Calculated properties

rhombohedral MoN3W2 [No. 155], point defect V_W⁰, 24-atom host supercell, chemical potentials taken from the elemental phases / PBEsol / defect formation enthalpy ΔHf -1.72 eV
orthorhombic CNNb2 [No. 25], point defect V_Nb⁰ (next to 2 C and 4 N), 32-atom host supercell / PBE / density of electronic states g(E) within roughly 0.4 eV on either side of the Fermi level 0.503 states/eV per atom
orthorhombic Cl2CrO2V [No. 25], two-dimensional crystal, 2L / rev-vdW-DF2 / magnetic moment per atom 0.83 μB/atom
alpha-CsCl [Pm-3m], Ba substituting for Cs, 12.5% Ba / PBE / a-axis lattice constant 4.149 angstrom / average nearest-neighbor distance at the 8-coordinate dopant site 3.466 angstrom / volume change per atom -3.721 %
CoNi3Si8 [Cmmm], As substituting for Si (next to 2 Co, 2 Ni and 6 Si), 1 in 16 / PBEsol / density of electronic states g(E) within roughly 0.4 eV on either side of the Fermi level 0.254 states/eV per atom
cubic GaP(110) slab, t_film = 7.8 Å / PBE+D3 / electron affinity (EA) 3.93 eV; vs experimental value: electron affinity = 3.45 eV (single crystal, (110) face, cleaved surface, approximate preliminary value, photoemission)
HfZrGe2O8 [I-4], neutral O vacancy (site 1 of 2), 24-atom cell / PBEsol / maximum host-atom displacement 0.349 angstrom
SnGe3Sb4 [P-3m1] / PBE / crystal density 6.537 g/cm3 / nearest-neighbor distance averaged over all atoms 2.942 angstrom / a-axis lattice constant 4.073 angstrom / length of lattice vector c 14.56 angstrom / average distance from Ge to its 6 nearest neighbors 2.931 angstrom / average distance from Sn to its 6 nearest neighbors 3.108 angstrom
orthorhombic ReW2 [No. 69] / SevenNet-l3i5 (machine-learned potential) / average volume per atom 15.9 Å³/atom
trigonal HfN2Zr [No. 164], point defect V_N⁰ (next to 3 Hf and 3 Zr), 32-atom host supercell / LDA / average outward displacement of the defect's nearest neighbors 0.037 angstrom / maximum host-atom displacement 0.062 angstrom
orthorhombic CSi7 [No. 38], point defect V_Si⁰ (site 2 of 5), C-rich case, periodic cell with 32 atoms / MACE-MPA-0 (machine-learned potential) / defect formation enthalpy ΔHf 1.27 eV
Ge2STe [R3m] / HSE06@PBE / calculated largest gap near EF 0.875 eV / calculated highest occupied to lowest unoccupied eigenvalue gap 0.875 eV
Ti3Ni3BSi2 [P-62m] / PBEsol / ΔHf -0.47 eV atom⁻¹
HfTaNb4N6 [Pm], C substituting for N (next to 1 Hf, 3 Nb and 2 Ta), 1 in 12 / PBE / density of electronic states g(E) within roughly 0.4 eV on either side of the Fermi level 0.304 states/eV per atom
monoclinic SSn2Te(010) slab [No. 8], t_film = 6.4 Å / HSE06 (remark: doubtful: the step to a band edge, which was taken from another method's bands, may not hold here) / calculated band gap 0.45 eV
rhombohedral AsIMo [No. 160], two-dimensional crystal, 1 layer thick / PBE+D3(BJ) / ΔHf 0.12 eV atom⁻¹